{"compound": "Ni(cyclo[CCHCHCHCH]) adsorbed at Ni2Al3(10-11) terminated by Al", "method": "r2SCAN+rVV10//rev-vdW-DF2", "remark": "the same calculation in rev-vdW-DF2 missed its lab check", "formation energy with Ni(s), CH4(g) and H2(g) as reference states [eV]": 4.86}
{"compound": "hexagonal Ti3SiC2 (titanium carbosilicide)", "space_group": "P63/mmc, no. 194", "system": "migration of the Li interstitial", "method": "r2SCAN", "remark": "not checked against measurements", "activation energy for migration within the (001) plane [eV]": 0.30, "upper bound on the 3D migration barrier [eV]": 4.27, "formation energy of the highest transition state for Li migration, referenced to bulk Li [eV]": 1.57}
{"compound": "cubic InAl3As4", "space_group": "P-43m, no. 215", "system": "Be substituting for Al, ordered structure, atoms exchanged with the bulk elements", "method": "HSE06", "remark": "not checked against measurements", "formation energy for EF in the middle of the band gap [eV]": 0.83, "thermodynamically stable charge state at EF = E_VBM + Eg/2 [e]": -1, "formation energy at the VBM for charge state -1 [eV]": 1.91}
{"compound": "Si(100)-(2×1), with one H on each dimer atom", "system": "etch step (*Si)2SiI2 + I(g) → (*Si)SiI3 + *Si• (I• breaking the Si-Si back bond; once the site has reacted with 1 HI), 1.18 nm² cell", "method": "r2SCAN+rVV10", "remark": "a structure isn't fully relaxed; its electronic state is in doubt; without the halogen atom's spin-orbit coupling", "ZPE correction to the transition-state energy (vs. separated reactants) [eV]": -0.01}
{"compound": "zinc-blende SiGe", "system": "Ga-O pair (Ga_{Si}–O_{i}), an ordered alloy, charge -1, Cs symmetry, local vibrational mode: the 3rd highest of 3, in a phonon gap", "method": "r2SCAN", "kinetic energy distribution (KED) fraction for the O atom in the defect": 0.26, "normalised kinetic energy distribution (KED) weight of the Ge atom contributing more to the mode out of 2 nearby": 0.13, "mode kinetic energy fraction on the smaller contributor of 2 nearby Ge atoms": 0.13, "fraction of the mode's kinetic energy on a Si atom 1.61 Å from the defect's O atom": 0.11, "squared amplitude of the normalized mass-weighted eigenvector on a Ga atom close to the defect": 0.04, "vibration angle of the defect's O atom from a ⟨100⟩ direction [deg]": 20}
{"compound": "In-Ga-O in the amorphous phase (In:Ga at. ratio 1:1)", "system": "In atom (with a share of the trapped electrons; neighbours O at 2.18, 2.20, 2.27 and 2.33 Å; nearest metal Ga at 2.60 Å; 2.45 Å from the defect) at interstitial H (charge -1; as a hydroxyl; nearest metals In at 2.4 Å, Ga at 2.6 Å, In at 2.8 Å, Ga at 3.1 Å and Ga at 3.3 Å)", "method": "r2SCAN ΔSCF", "remark": "not checked against measurements; a learned potential made the glass; metals trap two of the electrons, and in HSE06 such forms are almost never as stable as charge +1; without the cell's charged background, about 0.2 eV higher per unit of positive charge", "In 3d core-level binding energy shift relative to the In average in the defect-free film [eV]": -0.18}
{"compound": "In-Zn-O in the amorphous phase (In:Zn at. ratio 2:1)", "system": "O atom (neighbours Zn at 1.97 Å (which has 4 O), In at 2.20 Å (5 O), In at 2.27 Å (7 O), In at 2.37 Å (6 O); 2.76 Å from the defect) at an O vacancy (charge +2; the missing O was bonded to 3 In; nearest metals In at 2.1 Å, In at 2.6 Å, In at 3.4 Å, In at 3.5 Å and In at 3.5 Å)", "method": "LAK with a full core hole on r2SCAN geometries", "remark": "such values missed their lab check; a learned potential made the glass", "O K-edge absorption onset shift relative to the same atom without the defect [eV]": -0.41, "ΔE_centroid (O K-edge XAS, relative to the same atom without the defect) [eV]": -0.11}
{"compound": "alpha-gallium sesquioxide", "space_group": "R-3c, no. 167", "system": "Sb substituting for Ga, in the q = +2 charge state", "method": "r2SCAN + T-matrix", "remark": "not checked against measurements; the defect's scattering is probably a little low; a charged defect's resonance can depend on the cell's size", "lowest resonant phonon-scattering frequency, sharp or broad, from the scattering phase shifts [THz]": 4.1}
{"compound": "P on In's site near the interface of Al2O3 on In-terminated InP(001)", "system": "0.9 Å into the InP from interface 1, the upper cation-terminated (001) face of InP against Al2O3, at a site bonded to 2 O + 2 P", "method": "HSE06", "remark": "one site in one model; one charge is only metastable; includes a wider rearrangement of the stack; not converged with the cell's size; this method missed its lab check", "trap energy ET − EV for the -1/-2 transition, with respect to the a-Al2O3 valence band [eV]": 3.62, "trap depth below the conduction band of amorphous Al2O3, -1/-2 transition [eV]": 1.82}
{"compound": "surface reaction N2H4(ads) → 2 NH2(ads) on Mo(321) with C6H6 preadsorbed at a coverage of 1.2 nm⁻²", "system": "A = 1.67 nm²", "method": "harmonic transition-state theory on RPBE//rev-vdW-DF2", "remark": "no saddle was found on the path", "log10(k1/s⁻¹), forward step, T = 200 °C": 12.1, "log10(k1/s⁻¹), forward step, T = 300 °C": 12.3, "log10(k1/s⁻¹), forward step, T = 400 °C": 12.5, "log10 of the reverse rate coefficient in s⁻¹ per surface site at 300 °C, for unit coverages of the reacting species": -19.6}
{"compound": "Zr(C2H4)Cl3 adsorbed on Al-terminated D023-ZrAl3(110)", "method": "rev-vdW-DF2", "remark": "this method missed its lab check", "formation energy ΔEf with respect to solid zirconium and gaseous CH4, HCl and H2 [eV]": -4.87}
{"compound": "the gas-phase protolysis Sc(N(CH3)2)3 + HI → Sc(N(CH3)2)2I + HN(CH3)2", "method": "ωB97X-D3(BJ)", "new Sc–I bond length in the first product [angstrom]": 2.71, "MBO of the newly formed Sc–I bond in product 1": 0.95, "q_Sc (Hirshfeld, product 1) [e]": 0.62, "d(H–N) of the new bond in the second product [angstrom]": 1.01, "H-N Mayer BO (bond formed, product 2)": 0.98}
{"compound": "V_O with NH added, near the amorphous La2O3/amorphous SiO2 interface", "system": "depth in a-La2O3 = 0.5 Å, relative to interface 1", "method": "TASK", "remark": "one site in one model; a metastable level in HSE06; the glass itself may hold the carrier; the passivant doesn't stay bonded at the defect; its depth differs with its charge; the same calculation in HSE06 missed its lab check", "trap energy ET − EV for the +2/+1 transition, with respect to the a-La2O3 valence band [eV]": 0.89}
{"compound": "F2(ads) on bare monoclinic-phase HfO2(001)", "system": "coverage 0.95 per nm², reacted: split into 2 × F (on Hf), 1 F-F bond opened", "method": "RPBE-D3//r2SCAN+rVV10", "remark": "not checked against measurements; the surface is metastable, as it has a lower form", "adsorption energy with surface reaction, referenced to the gas-phase molecule (exothermic negative) [eV]": -5.61}
{"compound": "[Au(C3H4N2)2]⁺(aq)", "system": "linear, singlet, ligand bound by 2 ring N, protonated at ring N ×2; ligand, in any protonation state: pyrazole", "method": "ωB97M-V/SMD//B3LYP-D4 with 12 explicit outer waters", "intrinsic atomic orbital charge summed over the explicit outer waters [e]": 0.16}
{"compound": "α-cristobalite SiO2(101) slab bearing 4.9 single silanols (≡Si-OH) per square nanometer of surface", "system": "band of the Si-O stretch of OH bonded to Hf and Si (mixed with the bend of OH bonded to Si; motion of the slab's own bonds; one mode per cell) at the reacting site after the step O-HfCl3* + Me2NNH2 → O-HfCl2(NHNMe2)* + HCl (earlier: HfCl4 binds at O-H and loses Cl as HCl), simulation cell of 1.6 nm²", "method": "PBEsol", "remark": "the product may have lower forms", "mean bond distance of the stretching bonds [angstrom]": 1.672}
{"compound": "gaseous AlH2(OEt)", "system": "name: ethoxodihydridoaluminium", "method": "G0W0@ωB97X-D3(BJ)//ωB97X-D3(BJ)", "remark": "not checked against measurements", "binding energy of occupied level 8, counted from the highest, with levels of like energy grouped [eV]": 16.1, "binding energy of occupied level 9, counted from the highest, with levels of like energy grouped [eV]": 16.8, "binding energy of occupied level 10, counted from the highest, with levels of like energy grouped [eV]": 20.5, "binding energy of occupied level 11, counted from the highest, with levels of like energy grouped [eV]": 24.1, "binding energy of occupied level 12, counted from the highest, with levels of like energy grouped [eV]": 30.5}
{"compound": "HfZrO4 (hafnium zirconate)", "space_group": "Pc, no. 7", "system": "La-La pair (La_{Zr}–La_{Zr}), polar orthorhombic phase, Hf and Zr in alternate (001) planes, charge -1, spin 1/2, about C1 symmetry, nucleus: La with 8 O at 2.30 to 2.85 Å, part of the defect, 2.3 Å from the atom with the most spin", "method": "HSE06", "remark": "this charge is never the stable one", "local spin population from Voronoi analysis [electrons]": 0.032, "site-projected net spin of s character (PAW sphere) [electrons]": 0.004, "local p-channel spin population (PAW-sphere projection) [electrons]": 0.020, "d contribution to the site's PAW-sphere spin magnetisation [electrons]": 0.006, "Nf↑ − Nf↓ in the atom's PAW sphere [electrons]": 0.005}
{"compound": "(001)-oriented polar orthorhombic ZrO2 (space group Pca2_1) between short-circuited zirconium-terminated ZrN(111) electrodes", "system": "8 cation layers thick, ZrN (NaCl structure) strained to the film's in-plane lattice, single-domain state, abrupt interfaces, polarization zero at cubic fluorite", "method": "r2SCAN+rVV10", "remark": "this method missed its lab check; the electrode is strained by up to 6.2%; a band edge is near the Fermi level in r2SCAN+rVV10, so carriers may spill into the film; electrons in the film probably pin an interface's barrier; includes any change in the interface's bonding", "electron barrier with polarization pointing away from the electrode minus that with it pointing toward the electrode [eV]": 0.62}
{"compound": "amorphous Ga-Zn oxide (Ga:Zn = 1:5)", "system": "O atom (bonded to 4 Zn; 2.98 Å from the defect) at interstitial H (charge -1; as H on metal; nearest metals Zn at 1.6 Å, Zn at 1.7 Å, Zn at 3.1 Å, Zn at 3.5 Å and Ga at 3.5 Å)", "method": "r2SCAN", "remark": "not checked against measurements; a learned potential made the glass; usually not the lowest form at this charge; includes a lasting rearrangement of the glass; without the cell's charged background, about 0.2 eV higher per unit of positive charge; with the core hole its sign may differ", "O 1s binding energy shift in the initial-state approximation, relative to the O mean in the pristine film [eV]": -0.14, "initial-state ΔBE(O 1s) vs. the same atom without the defect [eV]": -0.28}
{"compound": "rutile tin(IV) oxide", "system": "F-Zn pair (F_{O}–Zn_{Sn}), charge 0, spin 1/2, about Cs symmetry, nucleus: Sn with 6 O at 1.99 to 2.16 Å, 2.16 Å from the atom with the most spin", "method": "HSE06", "local spin population from Voronoi analysis [electrons]": -0.006, "site-projected net spin of s character (PAW sphere) [electrons]": -0.003, "local p-channel spin population (PAW-sphere projection) [electrons]": -0.007, "d contribution to the site's PAW-sphere spin magnetisation [electrons]": -0.002, "Nf↑ − Nf↓ in the atom's PAW sphere [electrons]": 0.001}
{"compound": "bismuth- and potassium-codoped perovskite CaTiO3, 1 Bi and 1 K for Ca per 8 formula units", "system": "lowest-energy supercell configuration found, free of stress, orthorhombic Pmm2, pseudocubic cell edges a ≤ b ≤ c", "method": "PBEsol on r2SCAN+rVV10 geometries", "remark": "not checked against measurements; functionals give different space groups", "mean K Born charge Z* parallel to a [e]": 1.12, "average Z*bb(K) [e]": 1.19, "mean Born effective charge Z*cc of K [e]": 1.23, "mean Ti Born charge Z* parallel to a [e]": 6.67, "average Z*bb(Ti) [e]": 6.29, "mean Born effective charge Z*cc of Ti [e]": 5.62}
{"compound": "V_Si near the interface of ZrO2/SiO2 on Si(001)", "system": "1.7 Å deep on the Si side of interface 1, upper Si(001)/SiO2, 4-fold Si-bonded site, Fermi level at the valence-band maximum of Si, relative to Si", "method": "HISS", "remark": "one site in one model; includes a wider rearrangement of the stack; not checked against measurements", "defect formation energy in charge state 0 [eV]": 3.92, "defect formation energy in charge state -1 [eV]": 4.76}
{"compound": "one boron atom adsorbed on a 1T-phase ZrS2 monolayer", "method": "rev-vdW-DF2", "remark": "the same calculation in r2SCAN+rVV10 missed its lab check on barriers", "activation energy for adatom hopping along the easiest direction [eV]": 0.654}